First-principles data

Calculations on an Y dopant on a Hf site in HfO2 (space group No. 29) (most favourable atomic arrangement for each defect charge) with HSE06 hybrid DFT (remark: not checked against measurements) yield a relaxation volume for q = -1, EF at the VBM of 7.1 Å^3, a trace of the relaxation volume tensor for q = -1, EF at the CBM of 5.7 Å^3, a formation energy shift per percent of tensile biaxial (001) strain, q = -1, at EF = EV of -129 meV/% and a slope of defect formation energy vs. tensile strain, uniaxial stress along [100], charge -1, Fermi level at the valence band edge of -16 meV/%.
With DFT (PBEsol), we obtain for a pair made of a vacancy and a Bi substitutional in Si (most stable configuration on the diffusion path) (remark: the same calculation in r2SCAN missed its lab check) a relaxation volume for q = -1, EF at the VBM of -5.2 Å^3 and a trace of the relaxation volume tensor for q = -1, EF at the CBM of -2.2 Å^3.
With HSE06 hybrid DFT, we obtain for a pair made of a F dopant on a C site and an As dopant on a Si site in 4H-SiC (most favourable atomic arrangement for each defect charge) (remark: not checked against measurements) a relaxation volume for q = +1, EF at the VBM of 8.7 Å^3, a trace of the relaxation volume tensor for q = +1, EF at the CBM of 9.1 Å^3, a formation energy shift per percent of tensile biaxial (001) strain, q = +1, at EF = EV of -284 meV/%, a strain derivative of the defect formation energy for uniaxial stress along [100] (tensile strain positive), charge state +1, EF at the VBM, minimum over defect orientations of -136 meV/% and a max. dE_f/dε over orientations (uniaxial stress ∥ [100], tensile ε > 0, q = +1, EF = E_VBM) of -93 meV/%.